Compound & Symmetry & Case & Functional & Remark & Result \\
\hline
δ′-NbN & P63/mmc & - & DFT (PBE) & - & average DOS within approximately ±0.2 eV of the Fermi level 0.205 states/eV per atom; avg. Fermi velocity v$_{F}$ 4.502 10⁵ m/s \\
Co2PtIrSi4 & Pm & - & DFT (PBEsol) & - & average DOS within approximately ±0.2 eV of the Fermi level 0.271 states/eV per atom \\
trigonal Nb$_{4}$CN$_{3}$ & P$\bar{3}$m1, No. 164 & (11$\bar{2}$0) in-plane biaxial strain of -0.8% & DFT (PBEsol) & - & average DOS within approximately ±0.2 eV of the Fermi level 0.297 states/eV per atom; E$_{strain}$ 3.136 meV atom⁻¹; average in-plane normal stress (+ tensile, − compressive) -5.721 GPa \\
cubic Cu$_{2}$AuSn & Fm$\bar{3}$m, No. 225 & fixed Cu$_{2}$CoSn cell & DFT (r2SCAN) & doubtful & average DOS within approximately ±0.2 eV of the Fermi level 0.197 states/eV per atom; avg. Fermi velocity v$_{F}$ 13.32 10⁵ m/s \\